Simulation summary

At the scalar-relativistic ωB97M-V level, a single gas-phase pair of neutral H and Mo atoms (lowest electronic state found, classical scattering by the repulsive part of the potential, by centre-of-mass energy) (remark: not checked against measurements) shows a cross section for momentum transfer at an energy of 100 eV of 1.09 Å², a cross section for momentum transfer at an energy of 300 eV of 0.512 Å², a cross section for momentum transfer at an energy of 1000 eV of 0.172 Å² and a cross section for momentum transfer at an energy of 3000 eV of 0.0543 Å². At the scalar-relativistic MP2 level, an isolated pair of neutral Cu and In atoms (lowest electronic state found, classical scattering by the repulsive part of the potential, by centre-of-mass energy) (remark: not checked against measurements; less sure, as one determinant describes the pair poorly) shows a cross section for momentum transfer at an energy of 100 eV of 4.37 Å² and a cross section for momentum transfer at an energy of 300 eV of 2.80 Å². According to scalar-relativistic PBE0, an isolated pair of neutral Mg and Lu atoms (lowest electronic state found, classical scattering by the repulsive part of the potential, by centre-of-mass energy) (remark: not checked against measurements) has a cross section for momentum transfer at an energy of 100 eV of 3.83 Å², a cross section for momentum transfer at an energy of 300 eV of 2.19 Å², a cross section for momentum transfer at an energy of 1000 eV of 1.12 Å² and a cross section for momentum transfer at an energy of 3000 eV of 0.561 Å². At the scalar-relativistic ωB97M-V level, a single gas-phase pair of neutral Sn and Re atoms (lowest electronic state found, classical scattering by the repulsive part of the potential, by centre-of-mass energy) (remark: not checked against measurements) shows a cross section for momentum transfer at an energy of 100 eV of 5.63 Å², a cross section for momentum transfer at an energy of 300 eV of 3.63 Å², a cross section for momentum transfer at an energy of 1000 eV of 2.08 Å² and a cross section for momentum transfer at an energy of 3000 eV of 1.18 Å². At the scalar-relativistic r2SCAN level, a single gas-phase pair of neutral Sb and Cs atoms (lowest electronic state found, classical scattering by the repulsive part of the potential, by centre-of-mass energy) (remark: not checked against measurements) shows a cross section for momentum transfer at an energy of 100 eV of 6.28 Å², a cross section for momentum transfer at an energy of 300 eV of 3.89 Å², a cross section for momentum transfer at an energy of 1000 eV of 2.16 Å² and a cross section for momentum transfer at an energy of 3000 eV of 1.14 Å². According to scalar-relativistic CCSD(T), a single gas-phase pair of neutral Sr and Mo atoms (lowest electronic state found, classical scattering by the repulsive part of the potential, by centre-of-mass energy) (remark: not checked against measurements; less sure, as one determinant describes the pair poorly) has a cross section for momentum transfer at an energy of 100 eV of 4.82 Å², a cross section for momentum transfer at an energy of 300 eV of 3.08 Å², a cross section for momentum transfer at an energy of 1000 eV of 1.67 Å² and a cross section for momentum transfer at an energy of 3000 eV of 0.866 Å². At the scalar-relativistic CCSD(T) level, a single gas-phase pair of neutral S and Hf atoms (lowest electronic state found, classical scattering by the repulsive part of the potential, by centre-of-mass energy) (remark: not checked against measurements; less sure, as one determinant describes the pair poorly) shows a cross section for momentum transfer at an energy of 100 eV of 4.05 Å², a cross section for momentum transfer at an energy of 300 eV of 2.49 Å² and a cross section for momentum transfer at an energy of 1000 eV of 1.30 Å². At the scalar-relativistic LDA level, a single gas-phase pair of neutral Zr and Nb atoms (lowest electronic state found, classical scattering by the repulsive part of the potential, by centre-of-mass energy) (remark: not checked against measurements) shows a cross section for momentum transfer at an energy of 100 eV of 4.52 Å², a cross section for momentum transfer at an energy of 300 eV of 3.01 Å², a cross section for momentum transfer at an energy of 1000 eV of 1.69 Å² and a cross section for momentum transfer at an energy of 3000 eV of 0.877 Å². According to scalar-relativistic r2SCAN, a single gas-phase pair of neutral Ti and Ir atoms (lowest electronic state found, classical scattering by the repulsive part of the potential, by centre-of-mass energy) (remark: not checked against measurements) has a cross section for momentum transfer at an energy of 100 eV of 3.96 Å², a cross section for momentum transfer at an energy of 300 eV of 2.63 Å², a cross section for momentum transfer at an energy of 1000 eV of 1.53 Å² and a cross section for momentum transfer at an energy of 3000 eV of 0.824 Å². At the scalar-relativistic LDA level, an isolated pair of neutral W and Bi atoms (lowest electronic state found, classical scattering by the repulsive part of the potential, by centre-of-mass energy) (remark: not checked against measurements) shows a cross section for momentum transfer at an energy of 100 eV of 6.02 Å², a cross section for momentum transfer at an energy of 300 eV of 3.95 Å², a cross section for momentum transfer at an energy of 1000 eV of 2.32 Å² and a cross section for momentum transfer at an energy of 3000 eV of 1.35 Å². At the scalar-relativistic CCSD(T) level, a single gas-phase pair of neutral Ni and Mo atoms (lowest electronic state found, classical scattering by the repulsive part of the potential, by centre-of-mass energy) (remark: not checked against measurements; less sure, as one determinant describes the pair poorly) shows a cross section for momentum transfer at an energy of 100 eV of 3.71 Å² and a cross section for momentum transfer at an energy of 300 eV of 2.38 Å². At the scalar-relativistic ωB97M-V level, a single gas-phase pair of neutral Ar and Rb atoms (lowest electronic state found, classical scattering by the repulsive part of the potential, by centre-of-mass energy) (remark: not checked against measurements) shows a cross section for momentum transfer at an energy of 100 eV of 4.56 Å², a cross section for momentum transfer at an energy of 300 eV of 2.55 Å², a cross section for momentum transfer at an energy of 1000 eV of 1.20 Å² and a cross section for momentum transfer at an energy of 3000 eV of 0.571 Å². At the scalar-relativistic PBE0 level, an isolated pair of neutral Ti and Cr atoms (lowest electronic state found, classical scattering by the repulsive part of the potential, by centre-of-mass energy) (remark: not checked against measurements) shows a cross section for momentum transfer at an energy of 100 eV of 2.83 Å², a cross section for momentum transfer at an energy of 300 eV of 1.78 Å², a cross section for momentum transfer at an energy of 1000 eV of 0.978 Å² and a cross section for momentum transfer at an energy of 3000 eV of 0.477 Å². According to scalar-relativistic CCSD(T), an isolated pair of neutral Na and As atoms (lowest electronic state found, classical scattering by the repulsive part of the potential, by centre-of-mass energy) (remark: not checked against measurements) has a cross section for momentum transfer at an energy of 100 eV of 2.90 Å², a cross section for momentum transfer at an energy of 300 eV of 1.72 Å², a cross section for momentum transfer at an energy of 1000 eV of 0.838 Å² and a cross section for momentum transfer at an energy of 3000 eV of 0.381 Å². At the scalar-relativistic r2SCAN level, a single gas-phase pair of neutral Co and Rh atoms (lowest electronic state found, classical scattering by the repulsive part of the potential, by centre-of-mass energy) (remark: not checked against measurements) shows a cross section for momentum transfer at an energy of 100 eV of 3.73 Å², a cross section for momentum transfer at an energy of 300 eV of 2.41 Å², a cross section for momentum transfer at an energy of 1000 eV of 1.37 Å² and a cross section for momentum transfer at an energy of 3000 eV of 0.749 Å². According to scalar-relativistic CCSD(T), a single gas-phase pair of neutral I and W atoms (lowest electronic state found, classical scattering by the repulsive part of the potential, by centre-of-mass energy) (remark: not checked against measurements) has a cross section for momentum transfer at an energy of 100 eV of 5.87 Å², a cross section for momentum transfer at an energy of 300 eV of 3.77 Å² and a cross section for momentum transfer at an energy of 1000 eV of 2.14 Å². At the scalar-relativistic LDA level, an isolated pair of neutral S and Cr atoms (lowest electronic state found, classical scattering by the repulsive part of the potential, by centre-of-mass energy) (remark: not checked against measurements) shows a cross section for momentum transfer at an energy of 100 eV of 3.00 Å², a cross section for momentum transfer at an energy of 300 eV of 1.82 Å², a cross section for momentum transfer at an energy of 1000 eV of 0.889 Å² and a cross section for momentum transfer at an energy of 3000 eV of 0.404 Å². According to scalar-relativistic LDA, a single gas-phase pair of neutral Ca and Lu atoms (lowest electronic state found, classical scattering by the repulsive part of the potential, by centre-of-mass energy) (remark: not checked against measurements) has a cross section for momentum transfer at an energy of 100 eV of 4.18 Å², a cross section for momentum transfer at an energy of 300 eV of 2.57 Å², a cross section for momentum transfer at an energy of 1000 eV of 1.40 Å² and a cross section for momentum transfer at an energy of 3000 eV of 0.737 Å². According to scalar-relativistic LDA, a single gas-phase pair of neutral Na and Pb atoms (lowest electronic state found, classical scattering by the repulsive part of the potential, by centre-of-mass energy) (remark: not checked against measurements) has a cross section for momentum transfer at an energy of 100 eV of 3.93 Å², a cross section for momentum transfer at an energy of 300 eV of 2.38 Å², a cross section for momentum transfer at an energy of 1000 eV of 1.21 Å² and a cross section for momentum transfer at an energy of 3000 eV of 0.604 Å². At the scalar-relativistic Hartree-Fock level, a single gas-phase pair of neutral H and V atoms (lowest electronic state found, classical scattering by the repulsive part of the potential, by centre-of-mass energy) (remark: not checked against measurements) shows a cross section for momentum transfer at an energy of 100 eV of 0.800 Å², a cross section for momentum transfer at an energy of 300 eV of 0.357 Å², a cross section for momentum transfer at an energy of 1000 eV of 0.114 Å² and a cross section for momentum transfer at an energy of 3000 eV of 0.0309 Å². According to scalar-relativistic CCSD(T), a system of two uncharged K atoms in free space (lowest electronic state found, classical scattering by the repulsive part of the potential, by centre-of-mass energy) (remark: not checked against measurements) has a cross section for momentum transfer at an energy of 100 eV of 3.88 Å², a cross section for momentum transfer at an energy of 300 eV of 2.09 Å², a cross section for momentum transfer at an energy of 1000 eV of 0.940 Å² and a cross section for momentum transfer at an energy of 3000 eV of 0.407 Å². At the scalar-relativistic CCSD(T) level, an isolated pair of neutral Ni and Bi atoms (lowest electronic state found, classical scattering by the repulsive part of the potential, by centre-of-mass energy) (remark: not checked against measurements; less sure, as one determinant describes the pair poorly) shows a cross section for momentum transfer at an energy of 100 eV of 4.72 Å² and a cross section for momentum transfer at an energy of 300 eV of 3.07 Å². According to scalar-relativistic r2SCAN, a single gas-phase pair of neutral Nb and Te atoms (lowest electronic state found, classical scattering by the repulsive part of the potential, by centre-of-mass energy) (remark: not checked against measurements) has a cross section for momentum transfer at an energy of 100 eV of 5.60 Å², a cross section for momentum transfer at an energy of 300 eV of 3.48 Å², a cross section for momentum transfer at an energy of 1000 eV of 1.90 Å² and a cross section for momentum transfer at an energy of 3000 eV of 1.03 Å². At the scalar-relativistic MP2 level, an isolated pair of neutral Sc and Te atoms (lowest electronic state found, classical scattering by the repulsive part of the potential, by centre-of-mass energy) (remark: not checked against measurements) shows a cross section for momentum transfer at an energy of 100 eV of 4.85 Å², a cross section for momentum transfer at an energy of 300 eV of 2.90 Å², a cross section for momentum transfer at an energy of 1000 eV of 1.46 Å² and a cross section for momentum transfer at an energy of 3000 eV of 0.737 Å². According to scalar-relativistic MP2, a single gas-phase pair of neutral B and Te atoms (lowest electronic state found, classical scattering by the repulsive part of the potential, by centre-of-mass energy) (remark: not checked against measurements) has a cross section for momentum transfer at an energy of 100 eV of 2.79 Å², a cross section for momentum transfer at an energy of 300 eV of 1.54 Å², a cross section for momentum transfer at an energy of 1000 eV of 0.709 Å² and a cross section for momentum transfer at an energy of 3000 eV of 0.298 Å². According to scalar-relativistic PBE0, a single gas-phase pair of neutral C and Cd atoms (lowest electronic state found, classical scattering by the repulsive part of the potential, by centre-of-mass energy) (remark: not checked against measurements) has a cross section for momentum transfer at an energy of 100 eV of 2.59 Å², a cross section for momentum transfer at an energy of 300 eV of 1.50 Å², a cross section for momentum transfer at an energy of 1000 eV of 0.734 Å² and a cross section for momentum transfer at an energy of 3000 eV of 0.320 Å². At the scalar-relativistic MP2 level, a single gas-phase pair of neutral Ge and W atoms (lowest electronic state found, classical scattering by the repulsive part of the potential, by centre-of-mass energy) (remark: not checked against measurements; less sure, as one determinant describes the pair poorly) shows a cross section for momentum transfer at an energy of 100 eV of 4.56 Å². At the scalar-relativistic Hartree-Fock level, an isolated pair of neutral Ne and Hg atoms (lowest electronic state found, classical scattering by the repulsive part of the potential, by centre-of-mass energy) (remark: not checked against measurements) shows a cross section for momentum transfer at an energy of 100 eV of 3.73 Å², a cross section for momentum transfer at an energy of 300 eV of 2.21 Å², a cross section for momentum transfer at an energy of 1000 eV of 1.13 Å² and a cross section for momentum transfer at an energy of 3000 eV of 0.558 Å². At the scalar-relativistic PBE0 level, a single gas-phase pair of neutral Cr and Zr atoms (lowest electronic state found, classical scattering by the repulsive part of the potential, by centre-of-mass energy) (remark: not checked against measurements) shows a cross section for momentum transfer at an energy of 100 eV of 3.60 Å², a cross section for momentum transfer at an energy of 300 eV of 2.35 Å², a cross section for momentum transfer at an energy of 1000 eV of 1.33 Å² and a cross section for momentum transfer at an energy of 3000 eV of 0.672 Å². At the scalar-relativistic MP2 level, a single gas-phase pair of neutral Zn and Ba atoms (lowest electronic state found, classical scattering by the repulsive part of the potential, by centre-of-mass energy) (remark: not checked against measurements) shows a cross section for momentum transfer at an energy of 100 eV of 4.66 Å², a cross section for momentum transfer at an energy of 300 eV of 2.91 Å², a cross section for momentum transfer at an energy of 1000 eV of 1.64 Å² and a cross section for momentum transfer at an energy of 3000 eV of 0.864 Å². At the scalar-relativistic PBE0 level, a single gas-phase pair of neutral N and Pt atoms (lowest electronic state found, classical scattering by the repulsive part of the potential, by centre-of-mass energy) (remark: not checked against measurements) shows a cross section for momentum transfer at an energy of 100 eV of 2.69 Å², a cross section for momentum transfer at an energy of 300 eV of 1.70 Å², a cross section for momentum transfer at an energy of 1000 eV of 0.894 Å² and a cross section for momentum transfer at an energy of 3000 eV of 0.428 Å². According to scalar-relativistic r2SCAN, a single gas-phase pair of neutral He and In atoms (lowest electronic state found, classical scattering by the repulsive part of the potential, by centre-of-mass energy) (remark: not checked against measurements) has a cross section for momentum transfer at an energy of 100 eV of 1.74 Å², a cross section for momentum transfer at an energy of 300 eV of 0.853 Å², a cross section for momentum transfer at an energy of 1000 eV of 0.352 Å² and a cross section for momentum transfer at an energy of 3000 eV of 0.130 Å².